Formula & Space group & System & Method & Remark & Result \\
\hline
Ca$_{2}$SeS$_{2}$ & #12 & - & r2SCAN & doubtful & ε$_{s}$ 52.5 \\
LaRuC$_{2}$ & #63 & - & PBEsol & - & formation energy from the elements -0.22 eV atom⁻¹ \\
CaMg$_{7}$Se$_{8}$ & #216 & - & MS2 & doubtful & hole conductivity effective mass (directional harmonic mean) 0.967 m_0 \\
MgHgO$_{2}$ & #166 & - & WC & without LO-TO splitting & top zone-centre optical mode 655 cm⁻¹ \\
NaGaAs & C2/m & +3.38% shear strain between [001] and [010] & PET-MAD-S 1.6 (machine-learned potential) & - & lowest q = 0 optical phonon frequency ν$_{opt}$ (minus sign if imaginary) 84.05 cm⁻¹ \\
V6Mo & R-3 & +1.5% biaxial strain in the (0001) plane & r2SCAN & without LO-TO splitting & top zone-centre optical mode 250 cm⁻¹ \\
MoNi$_{5}$ & #65 & at a pressure of 2 GPa & EAM (force field) & - & atomic volume 11.3 Å³/atom \\
Sn$_{5}$Ge$_{4}$Si & #44 & shear strain of +1.5% between the [001] and [100] directions & r2SCAN & - & density of states within about 0.2 eV of the Fermi energy 0.048 states/eV per atom; strain-induced change in total energy 0.823 meV/atom; σ$_{shear}$ 0.619 GPa \\